Calculations on iron at the tin position in PtSnS2Se2 [C2] (1 in 4) with r²SCAN+rVV10 yield a theoretical E_LUMO − E_HOMO of 0.119 eV.
With r2SCAN, we obtain for a (110)-oriented surface of TaSi2C3 [Cmc21] (4.9 Å film) a WF of 3.4 eV.
Calculations on CaMg2Hf9N3 [P-3m1] with r2SCAN yield a ρ_calc of 10.60 g/cm3, an average nearest-neighbour interatomic distance of 2.426 Å, an a of 6.348 Å, a c-axis length of 7.794 Å, a mean nearest-neighbour (NN) distance of magnesium for a coordination number of 12 of 3.166 Å and a mean nearest-neighbour (NN) distance of calcium for a coordination number of 12 of 3.198 Å.
With r2SCAN, we obtain for niobium at the silicon position in B20 NiSi [P213] (1 in 16) a substitution energy E_sub of 0.0 eV.
Calculations on a sheet of HfSSe [Cm] (1 layer) with r²SCAN+D3(BJ) yield an ionization energy of 6.1 eV.
With r2SCAN, we obtain for ReCaBa2O6 [I4/m] an electronic DOS in a window of about ±0.2 eV centered on the Fermi energy of 0.485 states/eV per atom.
Calculations on silicon at the palladium position in delta-Al3Pd2 (1 in 18) with BLYP yield an electronic DOS in a window of about ±0.4 eV centered on the Fermi energy of 0.219 states/eV per atom.
With r2SCAN, we obtain for Sn3Ge11Si2 [P3m1] an a of 4.107 Å and a c-axis length of 26.98 Å.